DFT results

PET-OMAD-S (machine-learned potential) gives ZrPtSi2 [Pmc21] a lowest zone-center optical phonon frequency (negative if imaginary) of 61.17 cm⁻¹.
MACE-MPA-0 (machine-learned potential) gives rhombohedral ZnMnTe2 [R-3m] a lowest zone-center optical phonon frequency (negative if imaginary) of 47.86 cm⁻¹.